Simulation summary

Zr2Cu2In in No. 65 by r2SCAN → enthalpy of formation -0.30 eV per atom
CaScGa in P4/nmm by r2SCAN → absorptive part of the interband relative permittivity at 0.5 eV 16, absorptive part of the interband relative permittivity at 0.75 eV 20, absorptive part of the interband relative permittivity at 1 eV 27, absorptive part of the interband relative permittivity at 1.25 eV 26, absorptive part of the interband relative permittivity at 1.5 eV 13, absorptive part of the interband relative permittivity at 2 eV 13